Calculated properties

Within HSE06-D3(BJ)//r2SCAN+rVV10, the etch step (*Si)3Si(CH3) + H2O(g) + H2O(g) → (*Si)2Si(CH3)(OH) + *SiH + H2O(g) (H2O breaking the Si-Si back bond, with a second H2O as the proton's relay) on Si(111), with one CH3 on each top Si atom (1.15 nm² cell) (remark: its k-points omit Γ, so the gap may be too wide; the saddle covers only a later part of the step) is found to have a calculated thin-slab band gap including surface states at the transition state of 1.82 eV.
The etch step (*O)2Si(CH3)2 + HF(g) + H2O(g) → (*O)SiF(CH3)2 + *OH + H2O(g) (HF breaking the Si-O back bond, with H2O as the proton's relay) on amorphous SiO$_2$ surface bearing 4.1 Si-CH$_3$ groups per square nanometer (at the Si that starts bonded to O at 1.64, O at 1.65, C at 1.84 and C at 1.85 Å, whose 1.65 Å bond breaks, 1.45 nm² cell) was studied in r2SCAN+rVV10 (remark: one patch of a glass that a learned potential made; one site of one small amorphous model), where its calculated E$_{gap}$ (thin slab, incl. surface states, before reaction) equals 6.14 eV and its calculated thin-slab band gap including surface states at the transition state equals 5.73 eV.